reaction Mo(C6H6)(CO)3* → Mo(cyclo[CCHCHCHCHCH])(CO)3* + H* on Mo(110) / harmonic transition-state theory on RPBE//rev-vdW-DF2 (remark: it probably has a faster way to split) / log₁₀ of the forward rate constant k$_{f}$ (s⁻¹) at 200 °C: 4.4 / log₁₀ of the forward rate constant k$_{f}$ (s⁻¹) at 300 °C: 6.2 / log₁₀ of the forward rate constant k$_{f}$ (s⁻¹) at 400 °C: 7.5 / common logarithm of the rate constant of the back reaction in s⁻¹ per site, at 300 °C and unit coverages: 3.1 / log10 of the reactive sticking coefficient at 300 °C: 0.0
reaction PhEt* + O* → cyclo[C(CH2CH2)CHCHCHCHCH]* + OH* on Ru(10-15), PhEt: ethylbenzene / harmonic transition-state theory on RPBE//rev-vdW-DF2 / common logarithm of the rate constant of the forward reaction in s⁻¹ per site, at 200 °C and unit coverages: -4.5 / common logarithm of the rate constant of the forward reaction in s⁻¹ per site, at 300 °C and unit coverages: -1.6 / common logarithm of the rate constant of the forward reaction in s⁻¹ per site, at 400 °C and unit coverages: 0.4 / common logarithm of the rate constant of the back reaction in s⁻¹ per site, at 300 °C and unit coverages: -1.1